Ru(acac)3 adsorbed on Al-terminated RuAl(100) precovered with 14.9 Al per nm², 1.61 nm² cell, acac: acetylacetonate by rev-vdW-DF2 (remark: the layer is metastable) => work function change on adsorption -0.94 eV, highest harmonic wavenumber of the adsorbate 3095 cm-1
Al(hfac) adsorbed on Al-terminated θ-CuAl2(001) precovered with 8.2 F per nm², 1.83 nm² cell, hfac: hexafluoroacetylacetonate by rev-vdW-DF2 (remark: the surface itself rearranges; may include a further rebuilding of the surface) => work function change on adsorption -0.04 eV, highest harmonic wavenumber of the adsorbate 3129 cm-1
atomic C adsorbed on Al-terminated γ-TiAl(110) precovered with 13.9 N per nm², simulation cell of 1.37 nm² in the surface plane by rev-vdW-DF2 (remark: the surface itself rearranges; the layer rearranges into a higher form than its reference, and a lower one may exist; the layer has a lower arrangement that the search missed; may include a further rebuilding of the surface) => work function change on adsorption -0.09 eV, highest harmonic wavenumber of the adsorbate 680 cm-1
atomic H coadsorbed with a pre-existing C2H5 adlayer (4.3 nm⁻²) on Al-terminated Al3Ta(110), simulation cell of 1.4 nm² in the surface plane by rev-vdW-DF2 => work function change on adsorption -0.06 eV, highest harmonic wavenumber of the adsorbate 1502 cm-1
adsorbed Al(C2H5)3 on Al-terminated Al3Ti(110) carrying 17.9 pre-adsorbed Ti per nm², simulation cell of 1.4 nm² in the surface plane by rev-vdW-DF2 (remark: the program warned about an electronic state; an adsorbed state may be short-lived; it may split as it lands) => work function change on adsorption -0.50 eV, highest harmonic wavenumber of the adsorbate 3004 cm-1
Ru(EtCp)2 + clean Ti(0001) adsorption system, adsorbed without dissociation, 0.84/nm² by r²SCAN+rVV10 (remark: partly dissociated, with a bond stretched by over 18%; may include a change of the slab's magnetic state; the slab's magnetism is unchecked; the slab's magnetism is probably much exaggerated; at best metastable, as a reacted form is lower in r2SCAN+rVV10) => work function change on adsorption -0.92 eV